a 5-layer stack of BN in Ab Ca Bc Cb Bc stacking (site order: bottom to top, uppercase = anion) was studied in r2SCAN+rVV10 (remark: not checked against measurements), where its EC(M) − E_vac,top equals -1.293 eV, its contribution of layer 1 from the bottom to the conduction band minimum equals 28 %, its contribution of layer 2 from the bottom to the conduction band minimum equals 34 %, its contribution of layer 3 from the bottom to the conduction band minimum equals 25 %, its contribution of layer 4 from the bottom to the conduction band minimum equals 11 % and its contribution of layer 5 from the bottom to the conduction band minimum equals 2 %.
cubic W (No. 229) (compressive loading in the [100] direction, uniaxial stress state) was studied in r²SCAN, where its transverse strain perpendicular to the loading direction and to [010] at 0.8% compressive strain equals 0.2 %, its transverse strain perpendicular to the loading direction and to [010] at 2% compressive strain equals 0.5 %, its transverse strain perpendicular to the loading direction and to [010] at 4% compressive strain equals 1.1 %, its transverse strain perpendicular to the loading direction and to [010] at 6% compressive strain equals 1.8 %, its transverse strain perpendicular to the loading direction and to [010] at 8% compressive strain equals 2.5 % and its transverse strain perpendicular to the loading direction and to [010] at 10% compressive strain equals 3.4 %.
the gas-phase dissociative electron attachment e⁻ + BCl2(NHtBu) → BCl2 + NHtBu⁻ was studied in ωB97M-V//ωB97X-D3(BJ) (remark: not checked against measurements), where its thermodynamic threshold energy at 0 K equals 4.91 eV.
Within r2SCAN+rVV10, wurtzite ZnO doped with Mg (25% of all cation sites), with the dopants restricted to alternating c-planes (Zn36Mg12O48 cell relaxed to zero stress, spatially uniform P reversal passing through the layered hexagonal configuration) is found to have a transition-state cell volume normalised by the number of cation sites of 22.51 Å³, a c/a ratio at the transition state of 1.324 and a theoretical VBM–CBM gap (at the transition state) of 1.83 eV.
the gas-phase dissociative ionization e⁻ + GeH(OMe)3 → Ge(OMe)3 + H⁺ + 2 e⁻ was studied in ωB97M-V//ωB97X-D3(BJ) (remark: not checked against measurements), where its thermodynamic threshold energy at 0 K equals 16.91 eV.
Within r2SCAN+rVV10, SiH3(NMe2) adsorbed on Si0.5Ge0.5(100)-(2×1), with one H on each dimer atom (associative (non-dissociative) adsorption at 0.82 nm⁻²) (remark: one random arrangement of the alloy) is found to have a d_min(Si_ads···H_surf), nonbonded of 2.95 Å.
Within GGA-PBEsol, antipolar orthorhombic (Pbca) Hf0.5Zr0.5O2 with Y on 9.38% of the cation sites and P on 9.38% of the cation sites (stress-free, one quasi-random Hf13Zr13Y3P3O64 cell) (remark: not checked against measurements; a more distorted form of the stress-free monoclinic phase is lower) is found to have an energy relative to the m-phase of 53.8 meV per formula unit.
the loss of one H atom from adsorbed CH2CCH to the Ni/Si-terminated NiSi(111) surface, leaving CHCCH* and H* was studied in RPBE//rev-vdW-DF2, where its Ea from the adsorbed reactant equals 1.37 eV.